DFT results

ωB97M-V/SMD//B3LYP-D4 gives the splitting of the silicon–hydrogen bond of Si(OSiH3)(SiH3)2–H (a cluster mimicking the native oxide film on silicon) by OH⁻ in water (plus 3 explicit H2O, etchant conc. 1 M, proceeding associatively) (remark: this method missed its lab check; the change with temperature is unreliable; rough, as its top isn't a saddle) a Gibbs energy of activation at 80 °C taken as the largest increase from the reactants or any preceding minimum of 47.4 kJ mol⁻¹ and a per-bond log10 TST rate (rate in s⁻¹) for 1 M etchant at T = 80 °C of 5.9.

ωB97M-V/SMD//B3LYP-D4 predicts that the aqueous-phase reaction of F⁻ with Si(OH)3-SiH3 (Si cluster model) that breaks the Si-Si bond (plus 2 explicit H2O, etchant conc. 1 M, proceeding associatively) (remark: this method missed its lab check; the change with temperature is unreliable; B3LYP-D4 and ωB97M-V disagree, so the saddle may be misplaced) has a Gibbs energy of activation at 80 °C taken as the largest increase from the reactants or any preceding minimum of 45.0 kJ mol⁻¹ and a per-bond log10 TST rate (rate in s⁻¹) for 1 M etchant at T = 80 °C of 6.2.

ωB97M-V/SMD//B3LYP-D4 predicts that H3PO4-induced Si–N scission of Si(NHSiH3)(OSiH3)(OH)-NHSiH3 (SiON cluster model) in water (plus 3 explicit H2O, etchant conc. 1 M, proceeding associatively) (remark: this method missed its lab check; the change with temperature is unreliable; ωB97M-V's Si-N barriers are far below those from measured etch rates) has a Gibbs energy of activation at 80 °C taken as the largest increase from the reactants or any preceding minimum of 58.4 kJ mol⁻¹, a per-bond log10 TST rate (rate in s⁻¹) for 1 M etchant at T = 80 °C of 4.2, a Gibbs energy of activation at 160 °C taken as the largest increase from the reactants or any preceding minimum of 77.8 kJ mol⁻¹ and a per-bond log10 TST rate (rate in s⁻¹) for 1 M etchant at T = 160 °C of 3.6.

ωB97M-V/SMD//B3LYP-D4 gives silicon–chlorine bond scission in SiH3-Cl on reaction with HF2⁻ under aqueous conditions (plus 3 explicit H2O, etchant conc. 1 M, proceeding associatively) (remark: this method missed its lab check; the change with temperature is unreliable; rough, as its top isn't a saddle) a Gibbs energy of activation at 80 °C taken as the largest increase from the reactants or any preceding minimum of 32.3 kJ mol⁻¹ and a per-bond log10 TST rate (rate in s⁻¹) for 1 M etchant at T = 80 °C of 8.1.

ωB97M-V/SMD//B3LYP-D4 gives Si–O bond scission by the OH⁻ ion in water for the SiH3–OSiH3 cluster model of hydrogen silsesquioxane (HSQ) (plus 3 explicit H2O, etchant conc. 1 M, proceeding associatively) (remark: this method missed its lab check; the change with temperature is unreliable; rough, as its top isn't a saddle) a Gibbs energy of activation at 80 °C taken as the largest increase from the reactants or any preceding minimum of 46.0 kJ mol⁻¹ and a per-bond log10 TST rate (rate in s⁻¹) for 1 M etchant at T = 80 °C of 6.1.

ωB97M-V/SMD//B3LYP-D4 predicts that the breaking of the Ge-O bond of GeH3-OH with H3PO4 as the aqueous etchant (plus 3 explicit H2O, etchant conc. 1 M, proceeding associatively) (remark: this method missed its lab check; the change with temperature is unreliable) has a Gibbs energy of activation at 80 °C taken as the largest increase from the reactants or any preceding minimum of 64.0 kJ mol⁻¹, a per-bond log10 TST rate (rate in s⁻¹) for 1 M etchant at T = 80 °C of 3.4, a Gibbs energy of activation at 160 °C taken as the largest increase from the reactants or any preceding minimum of 78.4 kJ mol⁻¹ and a per-bond log10 TST rate (rate in s⁻¹) for 1 M etchant at T = 160 °C of 3.5.

ωB97M-V/SMD//B3LYP-D4 predicts that the aqueous Si(CH2SiH3)(OH)2-CH2SiH3 + H2O reaction (Si–C cleavage, cluster model of SiC or SiCO) (direct reaction in pure water with 3 more waters included explicitly, no intermediate adduct) (remark: this method missed its lab check; the change with temperature is unreliable) has a Gibbs energy of activation at 80 °C taken as the largest increase from the reactants or any preceding minimum of 199.4 kJ mol⁻¹, a per-bond log10 TST rate (rate in s⁻¹) in water alone at T = 80 °C of -16.6, a Gibbs energy of activation at 160 °C taken as the largest increase from the reactants or any preceding minimum of 214.5 kJ mol⁻¹ and a per-bond log10 TST rate (rate in s⁻¹) in water alone at T = 160 °C of -12.9.

ωB97M-V/SMD//B3LYP-D4 predicts that the aqueous cleavage of the Si-O bond of Si(OH)3-OTi(OH)3 (a cluster model of a silicate of Ti) by acid hydrolysis with H3O⁺ (3 further explicit waters, etchant at 1 mol/L, associative path) (remark: this method missed its lab check; the change with temperature is unreliable; the metal has fewer neighbors than in many solids, so may react far more easily than its film; the metal may hold too few waters; forms with a further bridge, which can be much lower, were left out) has a Gibbs energy of activation at 80 °C taken as the largest increase from the reactants or any preceding minimum of 78.3 kJ mol⁻¹, a per-bond log10 TST rate (rate in s⁻¹) for 1 M etchant at T = 80 °C of 1.3, a Gibbs energy of activation at 160 °C taken as the largest increase from the reactants or any preceding minimum of 96.9 kJ mol⁻¹ and a per-bond log10 TST rate (rate in s⁻¹) for 1 M etchant at T = 160 °C of 1.3.

ωB97M-V/SMD//B3LYP-D4 gives the aqueous cleavage of the Si-Si bond of SiF2-Si on an edge of a ten-atom cage cut from silicon and capped with H, as on a (100) face (a cluster model of silicon) by water (3 further explicit waters, in pure water, associative path) (remark: this method missed its lab check; the change with temperature is unreliable) a Gibbs energy of activation at 80 °C taken as the largest increase from the reactants or any preceding minimum of 62.8 kJ mol⁻¹, a per-bond log10 TST rate (rate in s⁻¹) in water alone at T = 80 °C of 3.6, a Gibbs energy of activation at 160 °C taken as the largest increase from the reactants or any preceding minimum of 76.4 kJ mol⁻¹ and a per-bond log10 TST rate (rate in s⁻¹) in water alone at T = 160 °C of 3.7.

ωB97M-V/SMD//B3LYP-D4 gives the aqueous reaction Hf(OH)3-OSi(OH)3 + F⁻ (Hf–O cleavage, Hf silicate cluster model) (3 additional explicit water molecules, 1 M etchant, pathway in which the metal first binds the incoming group) (remark: this method missed its lab check; the change with temperature is unreliable; the metal has fewer neighbors than in many solids, so may react far more easily than its film; the metal may hold too few waters; ωB97M-V's barriers on metals are below measured ones; forms with a further bridge, which can be much lower, were left out) a Gibbs energy of activation at 80 °C taken as the largest increase from the reactants or any preceding minimum of 54.6 kJ mol⁻¹ and a per-bond log10 TST rate (rate in s⁻¹) for 1 M etchant at T = 80 °C of 4.8.

ωB97M-V/SMD//B3LYP-D4 gives the aqueous cleavage of the Hf-O bond of Hf(OH)3-OTi(OH)3 (a cluster model of doped or mixed HfO2) by HF with H3O⁺ (3 more waters included explicitly, 1 mol dm⁻³ etchant with its components already associated, metal first takes up the new ligand) (remark: this method missed its lab check; the change with temperature is unreliable; rough, as its top isn't a saddle; the metal has fewer neighbors than in many solids, so may react far more easily than its film; the metal may hold too few waters; ωB97M-V's barriers on metals are below measured ones; forms with a further bridge, which can be much lower, were left out) a Gibbs energy of activation at 80 °C taken as the largest increase from the reactants or any preceding minimum of 75.2 kJ mol⁻¹ and a log10 of the reaction rate per bond in 1/s from the Eyring equation at 80 °C with the preassociated etchant complex at 1 M of 1.7.

ωB97M-V/SMD//B3LYP-D4 gives the splitting of the silicon–hydrogen bond of Si(OSiH3)3–H (a cluster mimicking the native oxide film on silicon) by H2F3⁻ in water (plus 3 explicit H2O, etchant conc. 1 M, proceeding associatively) (remark: this method missed its lab check; the change with temperature is unreliable; B3LYP-D4 and ωB97M-V disagree, so the saddle may be misplaced) a Gibbs energy of activation at 80 °C taken as the largest increase from the reactants or any preceding minimum of 89.9 kJ mol⁻¹ and a per-bond log10 TST rate (rate in s⁻¹) for 1 M etchant at T = 80 °C of -0.4.

ωB97M-V/SMD//B3LYP-D4 gives the aqueous cleavage of the Zn-O bond of Zn(OH)(H2O)2-OIn(OH)2(H2O) (a cluster model of an oxide of In, Ga, Zn or Sn, such as IGZO or ITO) by water (model with 3 extra explicit waters, bond hydrolysis in pure water) (remark: this method missed its lab check; the change with temperature is unreliable; the metal has fewer neighbors than in many solids, so may react far more easily than its film; the metal may hold too few waters; ωB97M-V's barriers on metals are below measured ones; forms with a further bridge, which can be much lower, were left out) a Gibbs energy of activation at 80 °C taken as the largest increase from the reactants or any preceding minimum of 38.4 kJ mol⁻¹, a per-bond log10 TST rate (rate in s⁻¹) in water alone at T = 80 °C of 7.2, a Gibbs energy of activation at 160 °C taken as the largest increase from the reactants or any preceding minimum of 53.2 kJ mol⁻¹ and a per-bond log10 TST rate (rate in s⁻¹) in water alone at T = 160 °C of 6.5.

ωB97M-V/SMD//B3LYP-D4 predicts that the aqueous cleavage of the Si-N bond of SiF3-NHSiH3 (a cluster model of silicon nitride) by water (3 further explicit waters, in pure water, associative path) (remark: this method missed its lab check; the change with temperature is unreliable; ωB97M-V's Si-N barriers are far below those from measured etch rates) has a Gibbs energy of activation at 80 °C taken as the largest increase from the reactants or any preceding minimum of 33.7 kJ mol⁻¹, a per-bond log10 TST rate (rate in s⁻¹) in water alone at T = 80 °C of 7.9, a Gibbs energy of activation at 160 °C taken as the largest increase from the reactants or any preceding minimum of 45.9 kJ mol⁻¹ and a per-bond log10 TST rate (rate in s⁻¹) in water alone at T = 160 °C of 7.4.

ωB97M-V/SMD//B3LYP-D4 gives water-induced Si–H bond rupture in Si(GeH3)(SiH3)(OH)–H, a cluster model for SiGe, in aqueous solution (direct reaction in pure water with 3 more waters included explicitly, no intermediate adduct) (remark: this method missed its lab check; the change with temperature is unreliable) a Gibbs energy of activation at 80 °C taken as the largest increase from the reactants or any preceding minimum of 117.4 kJ mol⁻¹, a per-bond log10 TST rate (rate in s⁻¹) in water alone at T = 80 °C of -4.5, a Gibbs energy of activation at 160 °C taken as the largest increase from the reactants or any preceding minimum of 130.8 kJ mol⁻¹ and a per-bond log10 TST rate (rate in s⁻¹) in water alone at T = 160 °C of -2.8.

ωB97M-V/SMD//B3LYP-D4 predicts that Si-O bond breaking by F⁻(aq) in SiO2 modeled as a Si(OH)2F-OSiH3 cluster (plus 3 explicit H2O, etchant conc. 1 M, proceeding associatively) (remark: this method missed its lab check; the change with temperature is unreliable) has a Gibbs energy of activation at 80 °C taken as the largest increase from the reactants or any preceding minimum of 73.5 kJ mol⁻¹ and a per-bond log10 TST rate (rate in s⁻¹) for 1 M etchant at T = 80 °C of 2.0.

ωB97M-V/SMD//B3LYP-D4 predicts that Ga-O bond cleavage by H3PO4 in aqueous solution in Ga(OH)2(H2O)-OSn(OH)3 (a cluster model for In, Ga, Zn or Sn oxides such as IGZO or ITO) (3 additional explicit water molecules, 1 M etchant, pathway in which the metal first binds the incoming group) (remark: this method missed its lab check; the change with temperature is unreliable; rough, as its top isn't a saddle; the metal has fewer neighbors than in many solids, so may react far more easily than its film; the metal may hold too few waters; ωB97M-V's barriers on metals are below measured ones; forms with a further bridge, which can be much lower, were left out) has a Gibbs energy of activation at 80 °C taken as the largest increase from the reactants or any preceding minimum of 42.4 kJ mol⁻¹, a per-bond log10 TST rate (rate in s⁻¹) for 1 M etchant at T = 80 °C of 6.6, a Gibbs energy of activation at 160 °C taken as the largest increase from the reactants or any preceding minimum of 42.5 kJ mol⁻¹ and a per-bond log10 TST rate (rate in s⁻¹) for 1 M etchant at T = 160 °C of 7.8.

ωB97M-V/SMD//B3LYP-D4 gives the cleavage of the In–N bond by aqueous OH⁻ in the In(OH)2(H2O)-NHIn(OH)2(H2O) cluster model of InN (with 3 extra water molecules treated explicitly, 1 mol L⁻¹ etchant, via hydrolysis) (remark: this method missed its lab check; the change with temperature is unreliable; the metal has fewer neighbors than in many solids, so may react far more easily than its film; the metal may hold too few waters; ωB97M-V's barriers on metals are below measured ones; forms with a further bridge, which can be much lower, were left out) a Gibbs energy of activation at 80 °C taken as the largest increase from the reactants or any preceding minimum of 57.1 kJ mol⁻¹ and a per-bond log10 TST rate (rate in s⁻¹) for 1 M etchant at T = 80 °C of 4.4.

ωB97M-V/SMD//B3LYP-D4 gives Si–N bond cleavage by H2O, aided by H2PO4⁻(aq), in the Si(NH2)3-NHSiH3 cluster model of silicon nitride (plus 3 explicit H2O, etchant conc. 1 M, proceeding associatively) (remark: this method missed its lab check; the change with temperature is unreliable; another path, with a much lower barrier, may be taken instead; ωB97M-V's Si-N barriers are far below those from measured etch rates) a Gibbs energy of activation at 80 °C taken as the largest increase from the reactants or any preceding minimum of 46.0 kJ mol⁻¹, a per-bond log10 TST rate (rate in s⁻¹) for 1 M etchant at T = 80 °C of 6.1, a Gibbs energy of activation at 160 °C taken as the largest increase from the reactants or any preceding minimum of 61.1 kJ mol⁻¹ and a per-bond log10 TST rate (rate in s⁻¹) for 1 M etchant at T = 160 °C of 5.6.

ωB97M-V/SMD//B3LYP-D4 gives the aqueous cleavage of the Ga-O bond of Ga(OH)2(H2O)-OIn(OH)2(H2O) (a cluster model of an oxide of In, Ga, Zn or Sn, such as IGZO or ITO) by F⁻ (3 additional explicit water molecules, 1 M etchant, pathway in which the metal first binds the incoming group) (remark: this method missed its lab check; the change with temperature is unreliable; the metal has fewer neighbors than in many solids, so may react far more easily than its film; the metal may hold too few waters; ωB97M-V's barriers on metals are below measured ones; forms with a further bridge, which can be much lower, were left out) a Gibbs energy of activation at 80 °C taken as the largest increase from the reactants or any preceding minimum of 26.9 kJ mol⁻¹ and a per-bond log10 TST rate (rate in s⁻¹) for 1 M etchant at T = 80 °C of 8.9.

ωB97M-V/SMD//B3LYP-D4 gives the aqueous oxidation of the Si-Si bond of Si(OSiH3)2(SiH3)-SiH3 (a cluster model of silicon under its native oxide) by H2O2 (3 further explicit waters, etchant at 1 mol/L, multistep oxidation) (remark: this method missed its lab check; the change with temperature is unreliable) a Gibbs energy of activation at 80 °C taken as the largest increase from the reactants or any preceding minimum of 114.4 kJ mol⁻¹ and a per-bond log10 TST rate (rate in s⁻¹) for 1 M etchant at T = 80 °C of -4.1.

ωB97M-V/SMD//B3LYP-D4 gives the aqueous cleavage of the Si-O bond of Si(OH)3-OSi(OH)3 (a cluster model of SiO2) by H3PO4 with H3O⁺ (3 further explicit waters, etchant at 1 mol/L, its parts already together, associative path) (remark: this method missed its lab check; the change with temperature is unreliable) a Gibbs energy of activation at 80 °C taken as the largest increase from the reactants or any preceding minimum of 78.1 kJ mol⁻¹, a log10 of the reaction rate per bond in 1/s from the Eyring equation at 80 °C with the preassociated etchant complex at 1 M of 1.3, a Gibbs energy of activation at 160 °C taken as the largest increase from the reactants or any preceding minimum of 97.1 kJ mol⁻¹ and a log10 of the reaction rate per bond in 1/s from the Eyring equation at 160 °C with the preassociated etchant complex at 1 M of 1.3.

ωB97M-V/SMD//B3LYP-D4 gives the aqueous cleavage of the Si-Si bond of Si(AsH2)(SiH3)(OH)-SiH3 (a cluster model of silicon with arsenic) by F⁻ (plus 3 explicit H2O, etchant conc. 1 M, proceeding associatively) (remark: this method missed its lab check; the change with temperature is unreliable) a Gibbs energy of activation at 80 °C taken as the largest increase from the reactants or any preceding minimum of 77.0 kJ mol⁻¹ and a per-bond log10 TST rate (rate in s⁻¹) for 1 M etchant at T = 80 °C of 1.5.

ωB97M-V/SMD//B3LYP-D4 predicts that Zr–N bond cleavage in Zr(OH)3-NH2 (a cluster model of an oxidized zirconium nitride surface) by HF2⁻ in aqueous solution (3 additional explicit water molecules, 1 M etchant, pathway in which the metal first binds the incoming group) (remark: this method missed its lab check; the change with temperature is unreliable; the metal has fewer neighbors than in many solids, so may react far more easily than its film; the metal may hold too few waters; ωB97M-V's barriers on metals are below measured ones) has a Gibbs energy of activation at 80 °C taken as the largest increase from the reactants or any preceding minimum of 44.7 kJ mol⁻¹ and a per-bond log10 TST rate (rate in s⁻¹) for 1 M etchant at T = 80 °C of 6.3.

ωB97M-V/SMD//B3LYP-D4 predicts that Si-O bond breaking by HF in the water-solvated Si(CH3)3-OH cluster model of a low-permittivity organosilicate (reactants plus 3 explicit H2O, etchant conc. 1 M, direct non-adduct route) (remark: this method missed its lab check; the change with temperature is unreliable) has a Gibbs energy of activation at 80 °C taken as the largest increase from the reactants or any preceding minimum of 105.5 kJ mol⁻¹ and a per-bond log10 TST rate (rate in s⁻¹) for 1 M etchant at T = 80 °C of -2.7.

ωB97M-V/SMD//B3LYP-D4 predicts that the Al-O hydrolysis step in acidic wet etching of Al2O3 (modeled by the AlF2(H2O)-OAl(OH)2(H2O) cluster) with aqueous H3O⁺ (with 3 extra water molecules treated explicitly, 1 mol L⁻¹ etchant, via hydrolysis) (remark: this method missed its lab check; the change with temperature is unreliable; the metal has fewer neighbors than in many solids, so may react far more easily than its film; the metal may hold too few waters; ωB97M-V's barriers on metals are below measured ones; forms with a further bridge, which can be much lower, were left out) has a Gibbs energy of activation at 80 °C taken as the largest increase from the reactants or any preceding minimum of 54.3 kJ mol⁻¹, a per-bond log10 TST rate (rate in s⁻¹) for 1 M etchant at T = 80 °C of 4.8, a Gibbs energy of activation at 160 °C taken as the largest increase from the reactants or any preceding minimum of 56.4 kJ mol⁻¹ and a per-bond log10 TST rate (rate in s⁻¹) for 1 M etchant at T = 160 °C of 6.2.

ωB97M-V/SMD//B3LYP-D4 predicts that the aqueous cleavage of the Si-Si bond of Si(OSiH3)2(SiH3)-SiH3 (a cluster model of silicon under its native oxide) by HF2⁻ (3 further explicit waters, etchant at 1 mol/L, associative path) (remark: this method missed its lab check; the change with temperature is unreliable; B3LYP-D4 and ωB97M-V disagree, so the saddle may be misplaced) has a Gibbs energy of activation at 80 °C taken as the largest increase from the reactants or any preceding minimum of 68.1 kJ mol⁻¹ and a per-bond log10 TST rate (rate in s⁻¹) for 1 M etchant at T = 80 °C of 2.8.

ωB97M-V/SMD//B3LYP-D4 gives Si-O hydrolysis of Si(OH)3-OGa(OH)2(H2O) (Ga silicate cluster) aided by H3PO4(aq) (plus 3 explicit H2O, etchant conc. 1 M, proceeding associatively) (remark: this method missed its lab check; the change with temperature is unreliable; the metal has fewer neighbors than in many solids, so may react far more easily than its film; the metal may hold too few waters; forms with a further bridge, which can be much lower, were left out) a Gibbs energy of activation at 80 °C taken as the largest increase from the reactants or any preceding minimum of 71.9 kJ mol⁻¹, a per-bond log10 TST rate (rate in s⁻¹) for 1 M etchant at T = 80 °C of 2.2, a Gibbs energy of activation at 160 °C taken as the largest increase from the reactants or any preceding minimum of 87.8 kJ mol⁻¹ and a per-bond log10 TST rate (rate in s⁻¹) for 1 M etchant at T = 160 °C of 2.4.

ωB97M-V/SMD//B3LYP-D4 predicts that the attack of aqueous F⁻ that breaks the Si–Si bond of the SiGe cluster model Si(GeH3)(SiH3)(OH)-SiH3 (plus 3 explicit H2O, etchant conc. 1 M, proceeding associatively) (remark: this method missed its lab check; the change with temperature is unreliable) has a Gibbs energy of activation at 80 °C taken as the largest increase from the reactants or any preceding minimum of 76.2 kJ mol⁻¹ and a per-bond log10 TST rate (rate in s⁻¹) for 1 M etchant at T = 80 °C of 1.6.

ωB97M-V/SMD//B3LYP-D4 gives hydrolytic Si–N scission by the acid H3O⁺(aq) in a SiF3-NH2 cluster representing silicon nitride (plus 3 explicit H2O, etchant conc. 1 M, proceeding associatively) (remark: this method missed its lab check; the change with temperature is unreliable; probably too high, as the hydronium must stay beside the bond; ωB97M-V's Si-N barriers are far below those from measured etch rates) a Gibbs free energy barrier at 80 °C (largest rise from the reactants or any preceding minimum, including off-path minima) of 65.7 kJ mol⁻¹, a per-bond log10 TST rate (rate in s⁻¹) for 1 M etchant at T = 80 °C of 3.1, a Gibbs free energy barrier at 160 °C (largest rise from the reactants or any preceding minimum, including off-path minima) of 82.2 kJ mol⁻¹ and a per-bond log10 TST rate (rate in s⁻¹) for 1 M etchant at T = 160 °C of 3.0.

ωB97M-V/SMD//B3LYP-D4 predicts that the aqueous cleavage of the Si-O bond of Si(OSiH3)2(CH3)-OSiH3 (a cluster model of a low-k organosilicate) by water (helped by H2PO4⁻) (plus 3 explicit H2O, etchant conc. 1 M, proceeding associatively) (remark: this method missed its lab check; the change with temperature is unreliable) has a Gibbs energy of activation at 80 °C taken as the largest increase from the reactants or any preceding minimum of 96.4 kJ mol⁻¹, a per-bond log10 TST rate (rate in s⁻¹) for 1 M etchant at T = 80 °C of -1.4, a Gibbs energy of activation at 160 °C taken as the largest increase from the reactants or any preceding minimum of 113.4 kJ mol⁻¹ and a per-bond log10 TST rate (rate in s⁻¹) for 1 M etchant at T = 160 °C of -0.7.

ωB97M-V/SMD//B3LYP-D4 gives the aqueous cleavage of the Zr-O bond of ZrF3-OZr(OH)3 (a cluster model of ZrO2) by HCl (3 further explicit waters, etchant at 1 mol/L, its parts already together, a path on which the metal first binds the new group) (remark: this method missed its lab check; the change with temperature is unreliable; the metal has fewer neighbors than in many solids, so may react far more easily than its film; the metal may hold too few waters; ωB97M-V's barriers on metals are below measured ones; forms with a further bridge, which can be much lower, were left out) a Gibbs free energy barrier at 80 °C (largest rise from the reactants or any preceding minimum, including off-path minima) of 61.3 kJ mol⁻¹ and a log10 of the reaction rate per bond in 1/s from the Eyring equation at 80 °C with the preassociated etchant complex at 1 M of 3.8.